PBEsol on r2SCAN geometries predicts that dissolved Li in Nb2N (P-31m) (rich limits set by the pure elements or spontaneous vacancies, ignoring other compounds) (remark: the same calculation in r2SCAN missed its lab check) has an activation energy for Nb-vacancy-mediated diffusion at equilibrium under Nb-rich conditions, referenced to the most stable site of 6.00 eV and a N-rich equilibrium activation enthalpy of diffusion via V_Nb, with its most stable site as the zero of energy of 4.39 eV.
r2SCAN gives dissolved Mg in Nb4N3 (I4/mmm) (rich limits set by the pure elements or spontaneous vacancies, ignoring other compounds) (remark: this method missed its lab check) an activation energy for Nb-vacancy-mediated diffusion at equilibrium under Nb-rich conditions, referenced to the most stable site of 5.13 eV and a N-rich equilibrium activation enthalpy of diffusion via V_Nb, with its most stable site as the zero of energy of 3.50 eV.